Crystal & Symmetry & System & Method & Remark & Result \\
\hline
gaseous AsFCl⁺ & - & singlet, cation of: chlorofluoroarsenic & ωB97X-D3(BJ) & - & harmonic wavenumber (mode 1 of 3 in ascending order) 254 cm-1; harmonic wavenumber (mode 2 of 3 in ascending order) 537 cm-1; harmonic wavenumber (mode 3 of 3 in ascending order) 810 cm-1 \\
monoclinic (P21/c) Hf0.5Zr0.5O2 with Mg on 3.12% of the cation sites and W on 3.12% of the cation sites & - & stress-free, one quasi-random Hf15Zr15MgWO64 cell & GGA-PBEsol & not checked against measurements & shortest edge of the pseudocubic cell 5.105 Å; middle edge of the pseudocubic cell 5.182 Å; longest edge of the pseudocubic cell 5.275 Å \\
wurtzite GaN & P63mc & Al on Ga's site next to interstitial N, charge 0, spin 1/2, about C1 symmetry, nucleus: Al with 5 N at 1.85 to 2.15 Å, part of the defect, 1.85 Å from the atom with the most spin & r²SCAN on HSE06 geometries & the isotropic part lacks core polarization & isotropic ²⁷Al hyperfine coupling a -9.01 MHz; axial ²⁷Al hyperfine coupling b (A∥ = a + 2b) 2.12 MHz \\
GaAs & F-43m & P on Ga's site at the As core of the 90° Shockley partial, Burgers vector 1/6⟨112⟩, line along ⟨110⟩, glide plane (111), core structure: glide set, with the double-period reconstruction, one defect per 16.0 Å of line & HSE06 on r²SCAN geometries & the same calculation in r2SCAN missed its lab check in Si; the core shifts or is rebuilt, so it depends on the defects' spacing & binding energy to the dislocation (positive if they attract, charge 0) 1.34 eV \\
reaction Al(dmap)(CH3)2* → Al(dmap)(CH3)* + CH3* on Al-terminated θ-CuAl2(001) & - & dmap: 1-dimethylamino-2-propoxide & rev-vdW-DF2 & this method missed its lab check & activation barrier from the adsorbed reactant 0.33 eV; energy of the transition state relative to the gas-phase reactant -1.32 eV \\
zinc-blende AlP & - & C$_{\mathrm{P}}$ defect, -1 charge state, 1 × 10²⁰ defects per cm³, excluding phonon scattering by free carriers & PBEsol (partly with r²SCAN force constants) + T-matrix and Boltzmann transport & the same calculation in r2SCAN missed its lab check on dopants that give free carriers; the defect's scattering is probably a little low & mean phonon-defect scattering rate from the force-constant change alone (1 THz) 0.027 ns⁻¹; mean phonon-defect scattering rate from the force-constant change alone (1.5 THz) 0.19 ns⁻¹; mean phonon-defect scattering rate from the force-constant change alone (2 THz) 0.90 ns⁻¹; mean phonon-defect scattering rate from the force-constant change alone (3 THz) 11 ns⁻¹; mean phonon-defect scattering rate from the force-constant change alone (4 THz) 57 ns⁻¹; mean phonon-defect scattering rate from the force-constant change alone (6 THz) 150 ns⁻¹ \\
In-doped wurtzite AlN with In on 33.3% of cation sites & - & (0001) film, equibiaxial strain 0%, one SQS realization (Al$_{32}$In$_{16}$N$_{48}$), lowest unconstrained path found for polarization switching in 48 f.u. & HSE06 on r²SCAN+rVV10 geometries & - & computed band gap (at the transition state) 2.8 eV \\
reaction Ni(tmeda)Cl* + AlH3Cl* → NiH(tmeda)Cl* + AlH2Cl* on Al/Ni-terminated NiAl(110) & - & tmeda: tetramethylethylenediamine & rev-vdW-DF2 & this method puts whole depositions too far uphill & reaction energy (each species adsorbed separately) -0.24 eV \\
amorphous InGaZnO4 of low density (5.24 g/cm³) & - & O atom (bonded to 1 In, 1 Ga and 1 Zn; 3.51 Å from the defect) at interstitial H (charge +1; as a hydroxyl; nearest metals Zn at 2.4 Å, In at 2.6 Å, In at 2.9 Å, In at 3.1 Å and Ga at 3.2 Å) & r2SCAN meta-GGA & such values missed their lab check; a learned potential made the glass & quadrupole coupling C_Q of ¹⁷O 5.59 MHz; field-gradient asymmetry η 0.38 \\
bare W(110) against amorphous Si$_3$N$_4$ having 4.3 NH$_2$ and 4.3 NH sites per nm² & - & initial uptake of Mo(CO)6 after the inhibitor benzaldehyde (100 Pa; a layer with a one-molecule gap in each cell wherever it stays), precursor pressure of 10 Pa & transition-state theory on r²SCAN+rVV10 (no better than guessing on published processes) & this method missed its lab check on sticking probabilities; first steps on ideal surfaces, not a film's selectivity; one patch of a glass that a learned potential made; the slab has a lower form; this approach missed its lab check on selectivity; uptake on W(110) may be too high & log10 of the uptake rate on W(110) over that on Si3N4 (150 °C) 11.8; log10 of the uptake rate on W(110) over that on Si3N4 (250 °C) 10.3; log10 of the uptake rate on W(110) over that on Si3N4 (350 °C) 9.3 \\
(0001) face of AlN with three quarters of its outermost aluminum atoms bound to NH$_2$ and the remainder to NH$_3$ & - & surface N atom (bonded to 3 H and Al; donating 2 H bonds to N, donating an H bond to O; 0.1 Å below the adsorbate-free surface's top heavy atom) beside reacted HCOOH (split into CHO2 (with no bond to the surface) and H (on N)), 1.00 nm⁻² coverage & PBEsol ΔSCF on r²SCAN+rVV10 geometries & its lab check passed, but had no case like this; the slab has an unscreened polarization field; the slab's own field lowers the top's lines by roughly 0.55 eV against the substrate's; other products may be lower & core-level N 1s binding energy (from the vacuum level of the adsorbate-free surface, calibrated to one measured line) 402.98 eV; core-level N 1s binding-energy shift (relative to the substrate's own line) 2.13 eV \\
Cu & Fm-3m & Sb on Cu's site & GGA-PBEsol & this method missed its lab check & isotropic principal value of the elastic dipole (positive if it expands the crystal) 11.6 eV \\
interstitial nitrogen in the subsurface region of stepped Ir(211) & - & 1.4 N nm⁻², minimum-energy site for 2.15 Å ≤ depth ≤ 4.3 Å & rev-vdW-DF2 & this method missed its lab check on pure metals & absorption energy (N taken from gaseous NH3 minus 3/2 H2, negative if exothermic) 3.49 eV; energy relative to N on the surface 3.28 eV \\
CoCp2 adsorbed on hydroxylated monoclinic HfO2(-111), with 2.3 terminal OH, 2.3 bridging OH and 2.3 H2O per nm² & - & non-dissociative adsorption, θ = 0.76 nm⁻² & HSE06-D3//r²SCAN+rVV10 & not checked against measurements & adsorption energy (negative if bound) -0.84 eV \\
reaction CO* → C* + O* on N-terminated ε-TaN(10-11) & - & - & harmonic transition-state theory on rev-vdW-DF2 & this method missed its lab check on barriers & log10 of the forward rate constant in s⁻¹ (200 °C) 5.7; log10 of the forward rate constant in s⁻¹ (300 °C) 7.0; log10 of the forward rate constant in s⁻¹ (400 °C) 7.9; log10 of the backward rate constant in s⁻¹ (300 °C, per site at unit coverages) -4.8; log10 of the reaction probability per collision from the gas (300 °C) 0.0 \\
α-Al$_2$O$_3$ & - & Cr$_{\mathrm{Al}}$ defect, N↑ − N↓ equivalent to 3 μB at q = 0 and 4 μB at q = -1 & HSE06 hybrid DFT & such energies were too low in their lab check & vertical emission energy if radiative (electron capture at charge 0) 0.52 eV; vertical photoionization energy (electron release from charge -1) 3.80 eV; vertical emission energy if radiative (hole capture at charge -1) 4.31 eV; vertical photoionization energy (hole release from charge 0) 7.60 eV \\